Computed values

Cs2SrGeBr6 [Fm-3m] was studied in r2SCAN+rVV10 shifted to the HSE06 gap, where its n∞ equals 1.89, its optical permittivity ε_opt equals 3.56, its refractive index at a wavelength of 589 nm equals 1.95, its Abbe value equals 19, its direct-transition absorption onset at α = 1 × 10⁴ cm⁻¹ equals 4.04 eV and its computed offset of the absorption onset above the band gap equals 0.01 eV.

Within r2SCAN+rVV10 shifted to the HSE06 gap, C14H10ClN3Pd [C2/c] is found to have a n∞ of 2.05, an optical permittivity ε_opt of 4.19, a refractive index at a wavelength of 589 nm of 2.23, a static electronic birefringence of 0.734, an optical anisotropy Δn (589 nm) of 1.030 and a direct-transition absorption onset at α = 1 × 10⁴ cm⁻¹ of 2.68 eV.

Within r2SCAN+rVV10 shifted to the HSE06 gap, Cd2P2Se6 [C2/m] is found to have a n∞ of 2.66, an optical permittivity ε_opt of 7.09, a refractive index at a wavelength of 589 nm of 2.89, a static electronic birefringence of 0.334, an optical anisotropy Δn (589 nm) of 0.440 and a direct-transition absorption onset at α = 1 × 10⁴ cm⁻¹ of 2.83 eV.

Within r2SCAN+rVV10 shifted to the HSE06 gap, chromium diselenide [R3m] is found to have a n∞ of 4.72, an optical permittivity ε_opt of 22.3, a refractive index at a wavelength of 589 nm of 4.02, a static electronic birefringence of 2.132, an optical anisotropy Δn (589 nm) of 0.777 and a direct-transition absorption onset at α = 1 × 10⁴ cm⁻¹ of 0.71 eV.

Within r2SCAN+rVV10 shifted to the HSE06 gap, Rb3Ce3ZrSe8 [R-3m] is found to have a n∞ of 2.13, an optical permittivity ε_opt of 4.53, a refractive index at a wavelength of 589 nm of 2.22, a static electronic birefringence of 0.153, an optical anisotropy Δn (589 nm) of 0.195 and a direct-transition absorption onset at α = 1 × 10⁴ cm⁻¹ of 2.72 eV.

CsTlPbS2 [C2/m] was studied in r2SCAN+rVV10 shifted to the HSE06 gap, where its n∞ equals 2.55, its optical permittivity ε_opt equals 6.53, its refractive index at a wavelength of 589 nm equals 2.91, its static electronic birefringence equals 0.269, its optical anisotropy Δn (589 nm) equals 0.576 and its direct-transition absorption onset at α = 1 × 10⁴ cm⁻¹ equals 2.46 eV.

Na2LiVS4 [Pmn21] was studied in r2SCAN shifted to the HSE06 gap, where its n∞ equals 2.30, its optical permittivity ε_opt equals 5.27, its refractive index at a wavelength of 589 nm equals 2.62, its static electronic birefringence equals 0.019, its optical anisotropy Δn (589 nm) equals 0.021 and its direct-transition absorption onset at α = 1 × 10⁴ cm⁻¹ equals 2.43 eV.

C4H12F10N2Th2 [P21/c] was studied in r2SCAN+rVV10 shifted to the HSE06 gap, where its n∞ equals 1.57, its optical permittivity ε_opt equals 2.46, its refractive index at a wavelength of 589 nm equals 1.58, its static electronic birefringence equals 0.012, its optical anisotropy Δn (589 nm) equals 0.012 and its Abbe value equals 94.

Within r2SCAN shifted to the HSE06 gap, Na2Nb4O11 [Cc] is found to have a n∞ of 2.21, an optical permittivity ε_opt of 4.89, a refractive index at a wavelength of 589 nm of 2.29, a static electronic birefringence of 0.106, an optical anisotropy Δn (589 nm) of 0.123 and an Abbe value of 21.

Within r2SCAN shifted to the HSE06 gap, LiBaGdS3 [C2/m] is found to have a n∞ of 2.26, an optical permittivity ε_opt of 5.11, a refractive index at a wavelength of 589 nm of 2.38, a static electronic birefringence of 0.074, an optical anisotropy Δn (589 nm) of 0.089 and an Abbe value of 14.

TbOI [P4/nmm] was studied in r2SCAN+rVV10 shifted to the HSE06 gap, where its n∞ equals 2.13, its optical permittivity ε_opt equals 4.55, its refractive index at a wavelength of 589 nm equals 2.19, its static electronic birefringence equals 0.120, its optical anisotropy Δn (589 nm) equals 0.135 and its Abbe value equals 27.

Within r2SCAN shifted to the HSE06 gap, LiScNiSn [F-43m] is found to have a n∞ of 4.44, an optical permittivity ε_opt of 19.7, a refractive index at a wavelength of 589 nm of 4.87, a direct-transition absorption onset at α = 1 × 10⁴ cm⁻¹ of 1.13 eV, a computed offset of the absorption onset above the band gap of 0.52 eV and a direct-transition absorption onset at α = 10 × 10⁴ cm⁻¹ of 1.17 eV.